Computed values

MgMnTe$_{2}$ [P3m1, #156], constrained to the MgZnTe$_{2}$ lattice; PBE0; max. atomic spin moment m$_{s}$: 4.471 Bohr magnetons
Sr$_{3}$Sb$_{4}$ [Fdd2, #43]; HSE06@PBE; theoretical min. direct gap: 0.917 eV
SiSSe, two-dimensional structure; DFT (PBE) (remark: doubtful); CBM depth below vacuum: 5.30 eV
Sr2TiRuO6 [I4/m], -0.8% biaxial strain in the (001) plane; DFT (PBEsol); a-axis length: 5.458 Å; unit-cell edge length c: 7.834 Å; mass density: 5.980 g/cc; mean NN distance: 2.077 Å; (001) out-of-plane strain: 0.601 %
2H-CuInO$_{2}$ [P6$_{3}$/mmc, #194], +2% axial strain in the [0001] direction; AM05; energy difference ΔE with respect to the unstrained lattice: 3.787 meV/atom
CuSbI$_{4}$ [P2/m, #10]; DFT (r2SCAN) (remark: doubtful: it includes the strain energy of another functional's geometry); formation energy per atom: -0.37 eV per atom
AuAlSbCl [R3m], at 1.5 GPa; DFT (r2SCAN); theoretical energy band gap: 0.00 eV
TaWMo2P4 [Pmm2], -1.6% biaxial strain in the (001) plane; DFT (r2SCAN); a-axis length: 3.159 Å; unit-cell edge length b: 3.201 Å; unit-cell edge length c: 11.47 Å; mass density: 9.738 g/cc; mean NN distance: 2.449 Å; d$_{min}$(Mo–first shell): 2.429 Å
SrZrO$_{3}$ [R3m, #160]; LAK; CBM effective mass: 0.70 m_0
Ta$_{2}$Nb$_{2}$C$_{3}$Si [R3m, #160], +1.5% axial strain in the [0001] direction; DFT (PBE); DOS near E$_{F}$ (about ±0.2 eV): 0.498 states/eV per atom
K$_{2}$MgHfO$_{4}$ [C2/m, #12], +2% axial strain in the [001] direction; DFT (PBE); atomic volume: 14.2 Å3/atom
Sn2GeSe6 [P-31m]; DFT-LDA (remark: doubtful: the gap is so narrow that the bands may be inverted); CBM effective mass: 0.29 m_0